{"compound": "amorphous In-Ga-Zn oxide (In:Ga:Zn = 1:2:1)", "system": "O atom (bonded to 3 In and 1 Ga; 2.67 Å from the defect) at interstitial H (charge -1; as H on metal; nearest metals Ga at 1.6 Å, Ga at 2.7 Å, Zn at 2.7 Å, Zn at 3.0 Å and Zn at 3.3 Å)", "method": "r²SCAN", "remark": "such values missed their lab check; a learned potential made the glass; usually not the lowest form at this charge", "¹⁷O quadrupolar coupling constant C_Q [MHz]": 2.87, "quadrupolar asymmetry": 0.34}
{"compound": "amorphous Ga-Zn oxide (Ga:Zn = 2:1)", "system": "O atom (bonded to 2 Ga and 1 Zn; 3.89 Å from the defect) at interstitial H (charge +1; as a hydroxyl; nearest metals Ga at 2.4 Å, Ga at 2.6 Å, Zn at 2.6 Å, Ga at 2.6 Å and Zn at 3.2 Å)", "method": "LAK on r²SCAN geometries", "remark": "such values missed their lab check; a learned potential made the glass", "¹⁷O quadrupolar coupling constant C_Q [MHz]": 4.08}
{"compound": "amorphous In-Zn-O with In:Zn = 1:3", "system": "O atom (bonded to 2 In and 2 Zn; 3.81 Å from the defect) at an O vacancy with one H 2.1 Å away (charge -1; as H on metal; the missing O was bonded to 2 In and 2 Zn; the metals nearest to the vacant site are Zn at 1.7 Å, In at 2.0 Å, Zn at 2.3 Å, In at 2.6 Å and Zn at 2.6 Å)", "method": "HSE06 on r²SCAN geometries", "remark": "such values missed their lab check; a learned potential made the glass; it may ionize in a larger cell; metals trap two of the electrons, and in HSE06 such forms are almost never as stable as charge +1", "¹⁷O quadrupolar coupling constant C_Q [MHz]": 2.19}
{"compound": "amorphous phase of In-Ga-Zn-O with 1:1:2 cation stoichiometry", "system": "O atom (bonded to 1 Ga and 2 Zn at 1.84 to 1.97 Å), defect-free, quenched sample 7", "method": "r²SCAN", "remark": "such values missed their lab check; a learned potential made the glass", "¹⁷O quadrupolar coupling constant C_Q [MHz]": 5.02, "quadrupolar asymmetry": 0.39}
{"compound": "amorphous In-Ga-O with In:Ga = 3:1", "system": "O atom (neighbours Ga at 1.87 Å (which has 4 O), Ga at 1.92 Å (4 O), In at 2.33 Å (6 O), In at 2.34 Å (5 O); 2.58 Å from the defect) at an O vacancy (charge +2; the missing O was bonded to 2 In and 2 Ga; nearest metals Ga at 2.2 Å, Ga at 2.3 Å, In at 2.3 Å, In at 2.4 Å and Ga at 3.6 Å)", "method": "LAK on r²SCAN geometries", "remark": "such values missed their lab check; a learned potential made the glass", "¹⁷O quadrupolar coupling constant C_Q [MHz]": 3.34, "quadrupolar asymmetry": 0.12}
{"compound": "a-InGaZnO₄ (cooling rate 270 K/ps)", "system": "O atom (bonded to 1 In, 1 Ga and 1 Zn; 3.78 Å from the defect) at an O vacancy (charge +2; the missing O was bonded to 1 In and 2 Ga; nearest metals Ga at 2.0 Å, In at 2.1 Å, In at 2.8 Å, Ga at 3.0 Å and Ga at 3.1 Å)", "method": "HSE06 on r²SCAN geometries", "remark": "such values missed their lab check; a learned potential made the glass", "¹⁷O quadrupolar coupling constant C_Q [MHz]": 6.09}
{"compound": "amorphous phase of In-Ga-Zn-O with 5:1:3 cation stoichiometry", "system": "O atom (bonded to 1 In and 3 Zn; 3.59 Å from the defect) at an O vacancy with one H 3.7 Å away (charge +1; as H on metal; the missing O was bonded to 3 In and 1 Zn; the metals nearest to the vacant site are Zn at 1.6 Å, In at 2.1 Å, In at 2.6 Å, Zn at 3.0 Å and In at 3.0 Å)", "method": "HSE06 on r²SCAN geometries", "remark": "such values missed their lab check; a learned potential made the glass", "¹⁷O quadrupolar coupling constant C_Q [MHz]": 3.01}
{"compound": "amorphous phase of In-Ga-Zn-O with 4:1:1 cation stoichiometry", "system": "O atom (bonded to 4 In at 2.08 to 2.21 Å), defect-free, quenched sample 7", "method": "r²SCAN", "remark": "such values missed their lab check; a learned potential made the glass", "¹⁷O quadrupolar coupling constant C_Q [MHz]": -1.97, "quadrupolar asymmetry": 0.87}